{"compound": "Rb4PdS", "space_group": "#141", "method": "HSE06", "computed bandgap [eV]": 1.1}
{"compound": "PbSn2Br6", "space_group": "C2/m", "method": "r2SCAN+rVV10", "formation energy from the elements [eV per atom]": -0.9}
{"compound": "Rb2TiWO6", "space_group": "#160", "method": "r2SCAN", "average volume per atom [A^3/atom]": 13}
{"compound": "K2Be3SiAs4", "space_group": "#21", "method": "r2SCAN, of the electrons alone", "n": 2.649, "birefringence": 0.556}
{"compound": "KYNi3As3O", "space_group": "P4/nmm", "method": "PBEsol", "formation energy from the elements [eV per atom]": -1.1}
{"compound": "Ag3SeBr", "space_group": "#11", "method": "HSE06", "computed bandgap [eV]": 0.9}
{"compound": "ReAgAl", "space_group": "#129", "method": "PBE", "formation energy from the elements [eV per atom]": -0.2}
{"compound": "KBrO3", "space_group": "#160", "method": "r2SCAN", "remark": "without LO-TO splitting", "highest-frequency Γ mode without LO–TO splitting [cm^-1]": 765}
{"compound": "CsIr2As2", "space_group": "I4/mmm", "method": "r2SCAN+rVV10", "photon-energy span of the hyperbolic band [eV]": 0.23, "chroma C*": 4, "lightness L*": 68, "CIELAB red–green component": -4, "CIELAB b*": -2, "lowest principal plasma energy [eV]": 1.70}
{"compound": "Zr5C3S", "space_group": "#186", "method": "r2SCAN", "lowest principal value of ρe-ph at 300 K from the r2SCAN functional [μΩ cm]": 27.85, "resistivity ratio of the least conductive to the most conductive direction at the r2SCAN level": 6.57, "r2SCAN electron-phonon resistivity at 77 K in the Ziman approximation [μΩ cm]": 4.14, "phonon-limited (1/ρ)(dρ/dT) at T = 300 K from r2SCAN [% per K]": 0.417, "τ_Drude (300 K, r2SCAN) [fs]": 19.8, "ħω_p (r²SCAN) [eV]": 2.53}
{"compound": "shandite-type Pd3Tl2S2", "method": "r2SCAN", "average volume per atom [A^3/atom]": 20}
{"compound": "CsBaF3", "space_group": "#63", "method": "r2SCAN", "theoretical density [g/cm3]": 4.49, "energy above the convex hull of competing phases [meV atom⁻¹]": 82, "crystal binding energy relative to isolated atoms [eV per atom]": 4.64}
{"compound": "LaReSi2", "space_group": "#63", "method": "linear response in PBEsol", "electron-phonon interaction constant λ": 0.45}
{"compound": "LiMg2Au", "space_group": "#216", "method": "r2SCAN", "formation energy from the elements [eV per atom]": -0.4}
{"compound": "RbScTe4", "space_group": "#125", "method": "r2SCAN+rVV10", "theoretical density [g/cm3]": 5.37, "energy above the convex hull of competing phases [meV atom⁻¹]": 16, "crystal binding energy relative to isolated atoms [eV per atom]": 3.48}
{"compound": "Ca3Ag2ZnPb3", "space_group": "#187", "method": "PBEsol", "theoretical density [g/cm3]": 7.61, "DOS(EF) [per eV per atom]": 0.41}